NbZr2O6 [I4/mmm, tetragonal] was studied in SevenNet-0 (machine-learned potential) (remark: without LO-TO splitting), where its top zone-centre optical mode equals 517 1/cm.

Cd3SSeTe [P3m1, trigonal] ((0001) biaxial strain, ε = -1.5%) was studied in PBEsol (remark: without LO-TO splitting), where its top zone-centre optical mode equals 273 1/cm.

Within PET-OMat-S (machine-learned potential), Mn2FeCoNi12 [Pmmm] (remark: without LO-TO splitting) is found to have a top zone-centre optical mode of 281 1/cm.

PbPTe3 [P2_1/c, monoclinic] was studied in PET-OMat-S (machine-learned potential) (remark: without LO-TO splitting), where its top zone-centre optical mode equals 369 1/cm.